DFT results

The point defect Li(Cd) in AgCdCuS4Si in I-4, #82 was studied in r2SCAN with HSE06 band edges, where its transition level above valence band (0/-1) equals 0.15 eV and its transition level below conduction band (0/-1) equals 1.97 eV. The point defect H(i) in CuS2Sc in P3m1, #156 was studied in DFT-HSE06, where its transition level above valence band (+1/-1) equals 1.13 eV and its transition level below conduction band (+1/-1) equals 0.76 eV. The point defect N(O) in Aurivillius-phase Bi2O9W2 in Pbcn, #60 (crystallographic site 8d, x/a = 0.09, y/b = 0.47, z/c = 0.99) was studied in r2SCAN with HSE06 band edges, where its transition level above valence band (+3/+2) equals 0.82 eV and its transition level below conduction band (+3/+2) equals 2.75 eV. Within DFT-HSE06, the point defect Si(i) in andalusite (Al2O5Si) is found to have a transition level above valence band (+4/+2) of 1.60 eV, a transition level below conduction band (+4/+2) of 5.22 eV, a transition level above valence band (+2/+1) of 4.71 eV, a transition level below conduction band (+2/+1) of 2.12 eV, a transition level above valence band (+1/0) of 4.81 eV and a transition level below conduction band (+1/0) of 2.02 eV. Within r2SCAN+rVV10 with HSE06 band edges, the point defect F(Te) in La2MgTe5Zn in Cmc2_1, #36 (crystallographic site 4a located at 0, 0.29, 0.02) (remark: further charges may be stable) is found to have a transition level above valence band (+1/0) of 1.34 eV and a transition level below conduction band (+1/0) of 0.04 eV. The point defect Nb(Ti) in O5SiSrTi in C2/c, #15 was studied in DD-RSH-CAM (remark: further charges may be stable), where its transition level above valence band (+1/0) equals 4.43 eV and its transition level below conduction band (+1/0) equals 1.72 eV. Within r2SCAN with HSE06 band edges, the point defect V(Ga) in ordered Sc0.25Ga0.75N in Cm, #8 (crystallographic site 2a located at 0.5, 0, 0.49) (remark: further charges may be stable) is found to have a transition level above valence band (-1/-2) of 1.81 eV, a transition level below conduction band (-1/-2) of 1.57 eV, a transition level above valence band (-2/-3) of 2.14 eV and a transition level below conduction band (-2/-3) of 1.25 eV. Within r2SCAN+rVV10 with HSE06 band edges, the point defect V(Cd) in zinc blende cadmium selenide is found to have a transition level above valence band (-1/-2) of 0.97 eV and a transition level below conduction band (-1/-2) of 0.55 eV. The point defect Sb(Sc) in double perovskite Ba2O6SbSc was studied in DFT-HSE06 (remark: further charges may be stable), where its transition level above valence band (+2/0) equals 2.90 eV and its transition level below conduction band (+2/0) equals 2.45 eV. The point defect Mg(Y) in AlMgSe4Y in Imma, #74 was studied in r2SCAN+rVV10 with HSE06 band edges (remark: further charges may be stable), where its transition level above valence band (0/-1) equals 0.41 eV and its transition level below conduction band (0/-1) equals 0.99 eV. The point defect As(S) in Ba3Cs2Cu2S10Sb2 in C2/m, #12 (8j, frac. coords. 0.06 0.14 0.74) was studied in DFT-HSE06, where its transition level above valence band (+1/0) equals 0.49 eV, its transition level below conduction band (+1/0) equals 1.93 eV, its transition level above valence band (0/-1) equals 1.23 eV and its transition level below conduction band (0/-1) equals 1.18 eV. F on Te's site in AgMg2AlTe4 in I-42m was studied in DFT-HSE06, where its transition level above valence band (+1/-1) equals 1.55 eV and its transition level below conduction band (+1/-1) equals 1.13 eV. N on O's site in AgBO2 in Cc (site 4a at 0.08 0.04 0.29) was studied in DFT-HSE06 (remark: further charges may be stable), where its transition level above valence band (0/-1) equals 0.86 eV and its transition level below conduction band (0/-1) equals 1.92 eV. Within r2SCAN+rVV10 with HSE06 band edges, the point defect V(Si) in InSiTe3 in C2/m, #12 (remark: further charges may be stable) is found to have a transition level above valence band (+2/0) of 0.64 eV, a transition level below conduction band (+2/0) of 0.46 eV, a transition level above valence band (0/-2) of 0.93 eV and a transition level below conduction band (0/-2) of 0.17 eV. The point defect Li(Mg) in ordered Mg0.5Hg0.5SnAs2 in I-4, #82 was studied in DD-RSH-CAM, where its transition level above valence band (0/-1) equals 0.01 eV and its transition level below conduction band (0/-1) equals 0.49 eV. Within DFT-HSE06, the point defect N(O) in Bi3InMo2O12 in C2/c, #15 (frac. coords [0.09, 0.48, 0.09], Wyckoff symbol 8f) is found to have a transition level above valence band (+3/+2) of 0.91 eV and a transition level below conduction band (+3/+2) of 3.05 eV. Within r2SCAN+rVV10 with HSE06 band edges, the point defect C(O) in O9Se2V2 in P2_1/c, #14 (4e (0.06, 0.54, 0.84)) (remark: further charges may be stable) is found to have a transition level above valence band (+4/+2) of 1.95 eV, a transition level below conduction band (+4/+2) of 1.35 eV, a transition level above valence band (+2/+1) of 2.20 eV and a transition level below conduction band (+2/+1) of 1.10 eV. The point defect Ga(S) in tetragonal silver gallium sulfide was studied in r2SCAN with HSE06 band edges (remark: further charges may be stable), where its transition level above valence band (+3/+1) equals 0.21 eV, its transition level below conduction band (+3/+1) equals 2.04 eV, its transition level above valence band (+1/0) equals 1.24 eV, its transition level below conduction band (+1/0) equals 1.01 eV, its transition level above valence band (0/-1) equals 1.75 eV and its transition level below conduction band (0/-1) equals 0.50 eV. The point defect Ca(La) in alpha-lanthanum sulfide (direct coordinates 0.14 0.25 0.2, Wyckoff symbol 4c) was studied in DFT-HSE06, where its transition level above valence band (+1/-1) equals 0.50 eV and its transition level below conduction band (+1/-1) equals 1.23 eV. The point defect P(In) in ordered InAs0.75P0.25 in P-43m, #215 was studied in DD-RSH-CAM, where its transition level above valence band (+2/+1) equals 0.70 eV, its transition level below conduction band (+2/+1) equals 0.02 eV, its transition level above valence band (+1/0) equals 0.71 eV and its transition level below conduction band (+1/0) equals 0.00 eV. Within r2SCAN with HSE06 band edges, the point defect Mg(i) in MgMoO4·H2O in P-1, #2 (remark: further charges may be stable) is found to have a transition level above valence band (+2/+1) of 4.04 eV, a transition level below conduction band (+2/+1) of 1.65 eV, a transition level above valence band (+1/0) of 4.75 eV and a transition level below conduction band (+1/0) of 0.94 eV. Within DD-RSH-CAM, the point defect H(i) in titanite-type CaGe2O5 in C2/c, #15 is found to have a transition level above valence band (+1/-1) of 5.53 eV and a transition level below conduction band (+1/-1) of 0.84 eV. The point defect N(i) in Mg2N3P in Cmc2_1, #36 was studied in DD-RSH-CAM, where its transition level above valence band (0/-1) equals 2.86 eV, its transition level below conduction band (0/-1) equals 3.16 eV, its transition level above valence band (-1/-3) equals 5.23 eV and its transition level below conduction band (-1/-3) equals 0.79 eV. Within DFT-HSE06, Li on Zn's site in Hg2CdZnS4 in I-42m is found to have a transition level above valence band (+1/-1) of 0.42 eV and a transition level below conduction band (+1/-1) of 0.94 eV.